Computed values

With r2SCAN+rVV10, we obtain for the reaction N-H* + MoOCl4 → N-MoCl4(OH)* on alpha-cristobalite SiO2(101) with 4.9 surface NH2 sites/nm² (lateral cell area: 1.63 nm²) (remark: other bonds change too; the saddle may be that of another motion; the slab has a lower form; the surface is metastable, as it has a lower form) a dTS(H–O) of the bond formed in the reaction of 0.97 angstrom, a dTS(Mo–N) of the bond formed in the reaction of 1.93 angstrom, a dTS(N–H) of the bond cleaved in the reaction of 2.68 angstrom and a lower bound on the imaginary frequency along the reaction coordinate at the transition state of 156 cm^-1. With r2SCAN+rVV10, we obtain for the reaction Ru(acac)(CO)2* + H2 → RuH(CO)2* + Hacac on amorphous Ta2O5 with 4.7 OH per nm², carrying the product of O-H* + Ru(acac)2(CO)2 → O-Ru(acac)(CO)2* + Hacac (lateral cell area: 1.27 nm²) (remark: one patch of a glass that a learned potential made; the precursor's own reaction is doubtful; the reference surface relaxed to a lower form; the slab has a lower form) a dTS(H–O) of the bond formed in the reaction of 1.78 angstrom, a dTS(Ru–H) of the bond formed in the reaction of 2.27 angstrom, an interatomic H–H distance at the TS for a bond that breaks of 0.77 angstrom, a Ru-O interatomic distance at the TS geometry (shorter of two bonds broken in the reaction) of 2.11 angstrom, a ruthenium–oxygen distance in the transition state for the longer of the two such bonds broken in the reaction of 2.81 angstrom and a lower bound on the imaginary frequency along the reaction coordinate at the transition state of 470 cm^-1. Calculations on the reaction Ru(chd)(CO)2* + H2 → RuH(chd)(CO)2* + H* (with that H on an atom that held the fragment) on amorphous MoO3 with 4.1 OH per nm² (a model of molybdenum's native oxide), carrying the product of Ru(chd)(CO)3 → Ru(chd)(CO)2* + CO (lateral cell area: 1.46 nm²) with r2SCAN+rVV10 (remark: one patch of a glass that a learned potential made; the precursor's own reaction is doubtful) yield a dTS(H–O) of the bond formed in the reaction of 1.38 angstrom, a dTS(Ru–H) of the bond formed in the reaction of 1.78 angstrom, an interatomic H–H distance at the TS for a bond that breaks of 0.96 angstrom and a lower bound on the imaginary frequency along the reaction coordinate at the transition state of 1152 cm^-1. Calculations on the reaction N-H* + Hf(OtBu)4 → N-Hf(OtBu)3* + tBuOH (Hf(OtBu)4 = tetrakis(tert-butoxo)hafnium) on amorphous Si3N4 bearing 4.3 fluorine atoms and 4.3 NH groups per square nanometer (lateral cell area: 1.16 nm²) with r2SCAN+rVV10 (remark: crowded by its periodic images; one patch of a glass that a learned potential made; the slab has a lower form) yield a dTS(H–O) of the bond formed in the reaction of 1.21 angstrom, a dTS(Hf–N) of the bond formed in the reaction of 2.39 angstrom, a dTS(N–H) of the bond cleaved in the reaction of 1.31 angstrom, a dTS(Hf–O) of the bond cleaved in the reaction of 2.14 angstrom, a lower bound on the imaginary frequency along the reaction coordinate at the transition state of 955 cm^-1 and a zero-point energy correction to the transition-state energy relative to the separated reactants of -0.01 eV. With r2SCAN+rVV10, we obtain for the reaction Ru(acac)2(CO)* + H2 → RuH(acac)(CO)* + Hacac on amorphous TiO2 with 4.1 OH per nm², carrying the product of Ru(acac)2(CO)2 → Ru(acac)2(CO)* + CO (lateral cell area: 1.46 nm²) (remark: one patch of a glass that a learned potential made) a dTS(H–O) of the bond formed in the reaction of 1.17 angstrom, a dTS(Ru–H) of the bond formed in the reaction of 1.64 angstrom, an interatomic H–H distance at the TS for a bond that breaks of 1.12 angstrom, a Ti-O interatomic distance at the TS geometry (shorter of two bonds broken in the reaction) of 2.22 angstrom, a titanium–oxygen distance in the transition state for the longer of the two such bonds broken in the reaction of 2.23 angstrom and a Ru-O interatomic distance at the TS geometry (shorter of two bonds broken in the reaction) of 2.16 angstrom. Calculations on the reaction Ru(acac)(CO)2* + H2 → RuH(CO)2* + Hacac on amorphous Al2O3 with 7.2 OH per nm², carrying the product of O-H* + Ru(acac)2(CO)2 → O-Ru(acac)(CO)2* + Hacac (2.22 nm² cell) with r2SCAN+rVV10 (remark: one patch of a glass that a learned potential made; the slab has a lower form) yield a dTS(H–O) of the bond formed in the reaction of 1.25 angstrom, a dTS(Ru–H) of the bond formed in the reaction of 1.70 angstrom, an interatomic H–H distance at the TS for a bond that breaks of 1.11 angstrom, a Ru-O interatomic distance at the TS geometry (shorter of two bonds broken in the reaction) of 2.13 angstrom, a ruthenium–oxygen distance in the transition state for the longer of the two such bonds broken in the reaction of 2.30 angstrom and a lower bound on the imaginary frequency along the reaction coordinate at the transition state of 1109 cm^-1. Calculations on the reaction N-H* + RuO4 → N-RuO3(OH)* (with one of the surface's N pulled off it and onto the Ru in the product's settled form) on aminated m-HfO2(001) with 3.8 bridging NH2/nm² and 3.8 bridging OH/nm² (lateral cell area: 1.06 nm²) with r2SCAN+rVV10 (remark: the slab has a lower form) yield a dTS(H–O) of the bond formed in the reaction of 1.13 angstrom, a dTS(Ru–N) of the bond formed in the reaction of 2.12 angstrom, a dTS(N–H) of the bond cleaved in the reaction of 1.37 angstrom, a lower bound on the imaginary frequency along the reaction coordinate at the transition state of 1751 cm^-1 and a zero-point energy correction to the transition-state energy relative to the separated reactants of -0.17 eV. Calculations on the reaction MoO2Br* + H2 → MoHOBr(OH)* on disordered RuO2 layer on Ru(0001), with 3.8 OH per nm² (a model of ruthenium's native oxide), carrying the product of O-H* + MoO2Br2 → O-MoO2Br* + HBr (lateral cell area: 1.57 nm²) with r2SCAN+rVV10 (remark: one patch of a glass that a learned potential made) yield a dTS(H–O) of the bond formed in the reaction of 1.24 angstrom, a dTS(Mo–H) of the bond formed in the reaction of 1.92 angstrom, an interatomic H–H distance at the TS for a bond that breaks of 1.04 angstrom and a lower bound on the imaginary frequency along the reaction coordinate at the transition state of 1469 cm^-1. Calculations on the reaction C4H10O3P* + H2 → BuPO3H2 + H* at a full inhibitor layer of butylphosphonic acid (bound by BuPO3H2 → PC4H10O3* + ½ H2; 5.4 per nm²) on bare Co(0001) (1.47 nm² cell) with r2SCAN+rVV10 yield a dTS(H–O) of the bond formed in the reaction of 1.20 angstrom, an interatomic H–H distance at the TS for a bond that breaks of 1.09 angstrom, an O-Co interatomic distance at the TS geometry (shorter of two bonds broken in the reaction) of 2.05 angstrom, an oxygen–cobalt distance in the transition state for the longer of the two such bonds broken in the reaction of 2.21 angstrom, a lower bound on the imaginary frequency along the reaction coordinate at the transition state of 986 cm^-1 and a zero-point energy correction to the transition-state energy relative to the separated reactants of 0.05 eV. With r2SCAN+rVV10, we obtain for the reaction O-H* + RuO4 → O-RuO3(OH)* on hydroxylated (0001) surface of hexagonal La2O3 with 10.0 OH groups per nm² (lateral cell area: 1.20 nm²) (remark: the slab has a lower form; the surface has many forms, and lower ones may exist) a dTS(H–O) of the bond formed in the reaction of 1.15 angstrom, a dTS(Ru–O) of the bond formed in the reaction of 1.88 angstrom, a dTS(O–H) of the bond cleaved in the reaction of 1.26 angstrom and a lower bound on the imaginary frequency along the reaction coordinate at the transition state of 474 cm^-1. Calculations on the reaction Ge-H* + RuO4 → Ge-(RuO4·H)* on H-passivated Ge(100)-2×1 with each dimer atom bonded to one H (lateral cell area: 1.28 nm²) with r2SCAN+rVV10 yield a dTS(H–O) of the bond formed in the reaction of 1.73 angstrom, a dTS(O–Ge) of the bond formed in the reaction of 2.56 angstrom, a dTS(Ge–H) of the bond cleaved in the reaction of 1.59 angstrom, a lower bound on the imaginary frequency along the reaction coordinate at the transition state of 252 cm^-1 and a zero-point energy correction to the transition-state energy relative to the separated reactants of -0.04 eV. With r2SCAN+rVV10, we obtain for the reaction C8H18O3P* + H2O → OctPO3H2 + OH* at a full inhibitor layer of octylphosphonic acid (bound by OctPO3H2 → PC8H18O3* + ½ H2; 5.4 per nm²) on clean (111) facet of Cu (lateral cell area: 1.48 nm²) (remark: an unconfirmed saddle; other bonds change too) a dTS(H–O) of the bond formed in the reaction of 1.21 angstrom, a dTS(O–H) of the bond cleaved in the reaction of 1.15 angstrom, a smallest of the 3 scissile oxygen–copper bond distances at the transition state of 1.97 angstrom, a longest oxygen–copper distance in the transition state among the 3 such bonds broken in the reaction of 2.88 angstrom and a lower bound on the imaginary frequency along the reaction coordinate at the transition state of 43 cm^-1. With r2SCAN+rVV10, we obtain for the reaction MoOCl3* + H2 → MoHCl3(OH)* on native W oxide modelled as amorphous WO3 at an OH density of 4.1 nm⁻², after the reaction O-H* + MoOCl4 → O-MoOCl3* + HCl (lateral cell area: 1.46 nm²) (remark: one patch of a glass that a learned potential made; the precursor's own reaction is doubtful) a dTS(H–O) of the bond formed in the reaction of 1.31 angstrom, a dTS(Mo–H) of the bond formed in the reaction of 1.79 angstrom, an interatomic H–H distance at the TS for a bond that breaks of 1.00 angstrom and a lower bound on the imaginary frequency along the reaction coordinate at the transition state of 1522 cm^-1. Calculations on the reaction C2H3O2* + H2O → AcOH + OH* at a full inhibitor layer of acetic acid (bound by AcOH → C2H3O2* + ½ H2; 7.2 per nm²) on clean (111) facet of Pt (lateral cell area: 1.67 nm²) with r2SCAN+rVV10 yield a dTS(H–O) of the bond formed in the reaction of 1.45 angstrom, a dTS(O–H) of the bond cleaved in the reaction of 1.05 angstrom, an O-Pt interatomic distance at the TS geometry (shorter of two bonds broken in the reaction) of 2.93 angstrom, an oxygen–platinum distance in the transition state for the longer of the two such bonds broken in the reaction of 3.89 angstrom, a lower bound on the imaginary frequency along the reaction coordinate at the transition state of 47 cm^-1 and a zero-point energy correction to the transition-state energy relative to the separated reactants of 0.08 eV. Calculations on the reaction C3H9OSi* + H* → C3H10OSi at a full inhibitor layer of (dimethylamino)trimethylsilane (bound by SiMe3(NMe2) + H* → SiC3H9* + C2H7N; 2.8 per nm²) on (0001) facet of wurtzite-type ZnO bearing 5.6 bridging hydroxyl (OH) groups per square nanometer (lateral cell area: 1.44 nm²) with r2SCAN+rVV10 (remark: the polar slab has an unscreened field; the saddle may be that of another motion) yield a dTS(H–O) of the bond formed in the reaction of 0.97 angstrom, a dTS(O–H) of the bond cleaved in the reaction of 3.24 angstrom, an O-Zn interatomic distance at the TS geometry (shorter of two bonds broken in the reaction) of 2.17 angstrom, an oxygen–zinc distance in the transition state for the longer of the two such bonds broken in the reaction of 4.07 angstrom, a lower bound on the imaginary frequency along the reaction coordinate at the transition state of 142 cm^-1 and a zero-point energy correction to the activation energy of -0.01 eV. With r2SCAN+rVV10, we obtain for the reaction C5H13O3Si* + H2 → C5H14O3Si + H* at a full inhibitor layer of trimethoxy(propyl)silane (bound by Si(nPr)(OMe)3 + H* → SiC5H13O2* + CH4O; 1.8 per nm²) on TiN(111), with a full layer of O in the places of the next N, and H on one O in three (1.62 nm² cell) a dTS(H–O) of the bond formed in the reaction of 1.48 angstrom, an interatomic H–H distance at the TS for a bond that breaks of 0.81 angstrom, a smallest of the 3 scissile oxygen–titanium bond distances at the transition state of 2.01 angstrom, a longest oxygen–titanium distance in the transition state among the 3 such bonds broken in the reaction of 3.20 angstrom, a lower bound on the imaginary frequency along the reaction coordinate at the transition state of 204 cm^-1 and a zero-point energy correction to the transition-state energy relative to the separated reactants of 0.15 eV. With r2SCAN+rVV10, we obtain for the reaction MoOCl3* + H2 → MoHCl3(OH)* on Cu2O(100) with 5.6 bridging OH per nm² (a model of copper's native oxide), carrying the product of O-H* + MoOCl4 → O-MoOCl3* + HCl (1.43 nm² cell) (remark: the precursor's own reaction is doubtful) a dTS(H–O) of the bond formed in the reaction of 1.15 angstrom, a dTS(Mo–H) of the bond formed in the reaction of 1.84 angstrom, an interatomic H–H distance at the TS for a bond that breaks of 1.19 angstrom and a lower bound on the imaginary frequency along the reaction coordinate at the transition state of 1311 cm^-1. Calculations on the reaction MoOF3* + H2 → MoHF3(OH)* on (0001) face of AlN with NH2 on three quarters of the surface aluminum atoms and NH3 on the remainder, after MoOF4 converts one N-H* site to N-MoOF3* with loss of HF (lateral cell area: 1.00 nm²) with r2SCAN+rVV10 (remark: the polar slab has an unscreened field; the precursor's own reaction is doubtful; the reference surface relaxed to a lower form) yield a dTS(H–O) of the bond formed in the reaction of 1.12 angstrom, a dTS(Mo–H) of the bond formed in the reaction of 1.98 angstrom, an interatomic H–H distance at the TS for a bond that breaks of 1.21 angstrom and a lower bound on the imaginary frequency along the reaction coordinate at the transition state of 1193 cm^-1. With r2SCAN+rVV10, we obtain for the reaction Si-H* + Hf(MeCp)2Me(OMe) → Si-Hf(MeCp)2Me* + MeOH (Hf(MeCp)2Me(OMe) = methoxo(methyl)bis(methylcyclopentadienyl)hafnium) on (110)-oriented silicon terminated with one hydrogen per topmost surface atom (lateral cell area: 1.25 nm²) (remark: the saddle may be that of another motion) a dTS(H–O) of the bond formed in the reaction of 0.97 angstrom, a dTS(Hf–Si) of the bond formed in the reaction of 3.22 angstrom, a dTS(Si–H) of the bond cleaved in the reaction of 3.65 angstrom and a lower bound on the imaginary frequency along the reaction coordinate at the transition state of 38 cm^-1. Calculations on the reaction C6H11O* + H2 → C6H12O + H* at a full inhibitor layer of 3-hexyne (bound by hexyne + H* → C6H11*; 2.8 per nm²) on wurtzite-structure (B4) CoO(0001) with 5.7 bridging OH per nm², standing in for the native oxide of cobalt (lateral cell area: 1.40 nm²) with r2SCAN+rVV10 yield a dTS(H–O) of the bond formed in the reaction of 1.22 angstrom, a dTS(H–Co) of the bond formed in the reaction of 1.68 angstrom, an interatomic H–H distance at the TS for a bond that breaks of 1.01 angstrom, a dTS(C–Co) of the bond cleaved in the reaction of 2.32 angstrom, a dTS(O–Co) of the bond cleaved in the reaction of 2.92 angstrom and a lower bound on the imaginary frequency along the reaction coordinate at the transition state of 582 cm^-1.